DFT results

r2SCAN meta-GGA predicts that Ti₅Ru₄Cu (#123) has a real part of the dielectric function at 633 nm of 18 and an imaginary dielectric function ε_2(633 nm) of 32.
r²SCAN+rVV10 gives Ta₂NiTeSe₄ (#63) a real part of the dielectric function at 633 nm of 4.3 and an imaginary dielectric function ε_2(633 nm) of 8.6.
r2SCAN meta-GGA predicts that Ni₇SnSb₂ (#139) has a real part of the dielectric function at 633 nm of -11 and an imaginary dielectric function ε_2(633 nm) of 16.
r2SCAN meta-GGA predicts that SrNbO₃ (#127) has a real part of the dielectric function at 633 nm of -1.5 and an imaginary dielectric function ε_2(633 nm) of 0.32.
r2SCAN meta-GGA gives NaPdH₃ (#221) a real part of the dielectric function at 633 nm of -6.0 and an imaginary dielectric function ε_2(633 nm) of 15.
r2SCAN meta-GGA gives Rh₅Ga₄Ge (#123) a real part of the dielectric function at 633 nm of 2.3 and an imaginary dielectric function ε_2(633 nm) of 16.
r2SCAN meta-GGA predicts that ZrPdIn (#194) has a real part of the dielectric function at 633 nm of -3.5 and an imaginary dielectric function ε_2(633 nm) of 22.
r2SCAN meta-GGA predicts that Y₂Pd₅Pt₅ (#47) has a real part of the dielectric function at 633 nm of -9.9 and an imaginary dielectric function ε_2(633 nm) of 20.
r²SCAN+rVV10 predicts that CaLa₄Se₅ (#87) has a real part of the dielectric function at 633 nm of 0.19 and an imaginary dielectric function ε_2(633 nm) of 2.3.
r2SCAN meta-GGA gives ScAg2Sb (P4/mmm) a real part of the dielectric function at 633 nm of 1.1 and an imaginary dielectric function ε_2(633 nm) of 24.
r2SCAN meta-GGA predicts that CaY5N6 (C2/m) has a real part of the dielectric function at 633 nm of 5.2 and an imaginary dielectric function ε_2(633 nm) of 3.9.
r2SCAN meta-GGA predicts that Ba₂AlSn₃ (#8) has a real part of the dielectric function at 633 nm of 9.6 and an imaginary dielectric function ε_2(633 nm) of 17.
r2SCAN meta-GGA predicts that Y₄GeP₃ (#221) has a real part of the dielectric function at 633 nm of 4.0 and an imaginary dielectric function ε_2(633 nm) of 7.9.
r2SCAN meta-GGA gives CaRhGe₃ (#65) a real part of the dielectric function at 633 nm of -0.31 and an imaginary dielectric function ε_2(633 nm) of 11.
r2SCAN meta-GGA gives Ca₂Rh₃ZnGa₄ (#115) a real part of the dielectric function at 633 nm of -9.8 and an imaginary dielectric function ε_2(633 nm) of 11.
r2SCAN meta-GGA gives Nb₂Ni₉Al (#123) a real part of the dielectric function at 633 nm of 3.1 and an imaginary dielectric function ε_2(633 nm) of 39.
r2SCAN meta-GGA gives NaLi5Sn4 (R3m) a real part of the dielectric function at 633 nm of 7.8 and an imaginary dielectric function ε_2(633 nm) of 14.
r2SCAN meta-GGA gives Mn₂AlSi (#47) a real part of the dielectric function at 633 nm of 4.3 and an imaginary dielectric function ε_2(633 nm) of 21.
r2SCAN meta-GGA gives Ca2PtIn6 (P-3m1) a real part of the dielectric function at 633 nm of -13 and an imaginary dielectric function ε_2(633 nm) of 15.
r2SCAN meta-GGA gives Mg₂AgIn (#123) a real part of the dielectric function at 633 nm of -25 and an imaginary dielectric function ε_2(633 nm) of 20.
r2SCAN meta-GGA predicts that V₂MoZn (#123) has a real part of the dielectric function at 633 nm of 2.5 and an imaginary dielectric function ε_2(633 nm) of 37.
r2SCAN meta-GGA predicts that SrPt4Ge12 (Im-3) has a real part of the dielectric function at 633 nm of -0.91 and an imaginary dielectric function ε_2(633 nm) of 12.
r2SCAN meta-GGA gives Ca3Ag2InAl6 (R-3m) a real part of the dielectric function at 633 nm of -5.1 and an imaginary dielectric function ε_2(633 nm) of 21.
r2SCAN meta-GGA gives TiPtGa (P63/mmc) a real part of the dielectric function at 633 nm of -0.41 and an imaginary dielectric function ε_2(633 nm) of 19.
r2SCAN meta-GGA gives AcIrBeN (#129) a real part of the dielectric function at 633 nm of 1.1 and an imaginary dielectric function ε_2(633 nm) of 9.6.
r2SCAN meta-GGA gives V3C2 (P21/m) a real part of the dielectric function at 633 nm of 0.47 and an imaginary dielectric function ε_2(633 nm) of 24.
r2SCAN meta-GGA gives Sr₂CuZn₅ (#63) a real part of the dielectric function at 633 nm of -13 and an imaginary dielectric function ε_2(633 nm) of 14.
r2SCAN meta-GGA predicts that Cu₂AlTeSe₂ (#36) has a real part of the dielectric function at 633 nm of 4.3 and an imaginary dielectric function ε_2(633 nm) of 0.86.
r²SCAN+U predicts that PbCrO₃ (#221) has a real part of the dielectric function at 633 nm of 3.6 and an imaginary dielectric function ε_2(633 nm) of 1.5.
r2SCAN meta-GGA predicts that Y₄CoAg (#216) has a real part of the dielectric function at 633 nm of -2.2 and an imaginary dielectric function ε_2(633 nm) of 23.
r²SCAN+rVV10 predicts that Ta₂WSeS₅ (#8) has a real part of the dielectric function at 633 nm of 8.6 and an imaginary dielectric function ε_2(633 nm) of 0.97.
r2SCAN meta-GGA gives ZrAl₅ (#65) a real part of the dielectric function at 633 nm of -2.9 and an imaginary dielectric function ε_2(633 nm) of 28.